DFT results

Task: estimate the r²SCAN result for PtSn2S6 (No. 164) (remark: doubtful: it includes the strain energy of another functional's geometry).
Answer: formation energy -0.49 eV/atom